We ran r2SCAN+rVV10 on a Se vacancy with added F close to the interface between amorphous Al2O3 and the underlying monolayer WSe2 (1.6 Å from interface 1 in monolayer WSe2) (remark: one site in one model; one charge is only metastable; the same calculation in HSE06 missed its lab check) and found that its energy separation from the monolayer WSe2 VBM up to the (-2/-3) transition level is 1.82 eV.